DFT results

low-density a-InGaZnO<sub>4</sub> model with ρ = 4.75 g·cm⁻³, In atom (neighbours O at 2.04, 2.11, 2.15, 2.20, 2.27 and 2.56 Å; nearest metal Ga at 2.98 Å; 4.57 Å from the defect) at an O vacancy (charge +1; the missing O was bonded to 3 In; nearest metals In at 2.0 Å, In at 2.2 Å, In at 2.3 Å, Ga at 3.3 Å and Ga at 3.7 Å) by HSE06 on r2SCAN geometries (remark: a learned potential made the glass; this form is never the stable one in HSE06) → N<sub>s</sub>↑ − N<sub>s</sub>↓ in the atom's PAW sphere 0.003 electrons, α minus β p-electron population in the atom's PAW sphere 0.001 electrons, d-orbital spin population in the atom's PAW sphere 0.000 electrons
OH-terminated amorphous SiO<sub>2</sub> (4.1 OH nm⁻²), reaction [C2H3O2]* + Zr(NMe2)4 → NMe2* + [C2H3O2]Zr(NMe2)3 (Zr(NMe2)4 = tetrakis(dimethylamido)zirconium) at a full inhibitor layer of acetic acid (bound by AcOH + OH* → C2H3O2* + H2O; 3.4 per nm²), A = 1.45 nm² per cell by rev-vdW-DF2//r2SCAN+rVV10 (remark: not checked against measurements; from a constrained structure, not a true saddle; one patch of a glass that a learned potential made; the slab has a lower form) → apparent barrier (transition state vs. separated reactants) -0.54 eV, barrier height measured from the adsorbed state 0.32 eV